DFT results

r2SCAN+rVV10 predicts that Co_5 cluster on α-cristobalite SiO₂(101) functionalized with Cl at 4.9 per nm² (lowest-energy structure found, unreacted with the surface) (remark: this method missed its lab check; an atom lies within the surface; may include a change of the surface itself; includes the cost of raising sunken adatoms to the surface; rests on an intact structure that is metastable against reacting with the surface; the heaped form may be barely stable, or a saddle) has a binding energy of one atom to the rest of the adsorbed cluster, relative to an isolated adatom (positive if bound) of 2.50 eV. rev-vdW-DF2 gives a 6-atom Mn cluster on a free monolayer of MoS2, with one top S in 16 missing (lowest form found, unreacted with the surface) (remark: the same calculation in r2SCAN+rVV10 missed its lab check; each separated part has a vacancy of its own; rests on an intact structure that is metastable against reacting with the surface) a binding energy of one atom to the rest of the adsorbed cluster, relative to an isolated adatom (positive if bound) of -1.01 eV and a fragmentation energy into adsorbed clusters of 3 and 3 atoms of 0.04 eV. r2SCAN+rVV10 predicts that 6-atom Re nucleus on an Ag(111) substrate (lowest-energy structure found, unreacted with the surface) (remark: this method missed its lab check; rests on an intact structure that is metastable against reacting with the surface) has a binding energy of one atom to the rest of the adsorbed cluster, relative to an isolated adatom (positive if bound) of 4.23 eV. DFT (PBEsol) gives Mo_4 on clean β-Si₃N₄(0001) (lowest-energy structure found, unreacted with the surface) (remark: the same calculation in r2SCAN+rVV10 missed its lab check; an atom lies within the surface; includes a change of depth between the clusters; the intact adatom is only metastable; the surface is metastable, as it has a lower form) a binding energy of one atom to the rest of the adsorbed cluster, relative to an isolated adatom (positive if bound) of 0.12 eV. DFT (PBEsol) gives Cu3 supported on H-capped Si(111), with a single H atom per top-layer Si atom (lowest-energy structure found, unreacted with the surface) (remark: the same calculation in r2SCAN+rVV10 missed its lab check; an atom lies within the surface; includes the cost of raising sunken adatoms to the surface; includes a change of depth between the clusters; rests on an intact structure that is metastable against reacting with the surface) a binding energy of one atom to the rest of the adsorbed cluster, relative to an isolated adatom (positive if bound) of 0.54 eV. DFT (PBEsol) predicts that Sn_6 cluster on the bare TiSi₂(001) surface of the C54 phase (lowest-energy structure found, unreacted with the surface) (remark: the same calculation in r2SCAN+rVV10 missed its lab check; rests on an intact structure that is metastable against reacting with the surface; the thin slab distorts; the surface is metastable, as it has a lower form) has a binding energy of one atom to the rest of the adsorbed cluster, relative to an isolated adatom (positive if bound) of 0.05 eV and a fragmentation energy into adsorbed clusters of 3 and 3 atoms of 0.28 eV.